DFT results

rigid-ion Morse (force field) gives MgZn3O4 in P1 (Cm order with 42% unlike pairs) an energy difference ΔE with respect to the Pm ordered configuration of 0.291 meV atom⁻¹.